- WNbSe4 (No. 187), substitutional Cr impurity at the Nb site, substitution level 1/4: rVV10 lattice constant a 3.407 angstrom, lattice parameter c 13.06 angstrom, avg. dopant–NN distance (6 neighbors) 2.544 angstrom, relative change in volume per atom -1.145 %
- NaFeO2 (sodium ferrite) (No. 12), substitutional Ba impurity at the Na site, substitution level 1/8: DFT (PBE) lattice constant a 5.446 angstrom, b-axis length 3.057 angstrom, lattice parameter c 5.785 angstrom, avg. dopant–NN distance (6 neighbors) 2.539 angstrom, relative change in volume per atom 5.081 %